Simulation summary

The 11 O atoms (those within 4 Å of the defect) at an O vacancy (charge +2; the missing O was bonded to 2 In and 2 Ga; nearest metals Ga at 2.2 Å, In at 2.3 Å, Ga at 2.3 Å, In at 2.7 Å and Zn at 3.0 Å) in glassy InGaZnO4 was studied in r2SCAN meta-GGA (remark: not checked against measurements; a learned potential made the glass; includes a lasting rearrangement of the glass; without the cell's charged background, about 0.2 eV higher per unit of positive charge), where its mean initial-state O 1s binding-energy shift (relative to the same atoms without the defect) equals 0.24 eV.